## ordered Cd0.75Zn0.25Se0.5Te0.5 in P3m1
WC results
remark: doubtful: the gap is so narrow that the bands may be crossed or inverted
calculated VBM–CBM gap: 0.14 eV

## Cd2GaNaSSe3 in Cm
HSE06 hybrid DFT results
calculated VBM–CBM gap: 2.17 eV

## AsCoO4 in C2/m
HSE06+D3(BJ) results
calculated VBM–CBM gap: 4.29 eV

## ferroelectric LiNbO3 in R3c
HSE06 hybrid DFT results
calculated VBM–CBM gap: 5.12 eV
expt.: band gap 4.0 eV (approximate)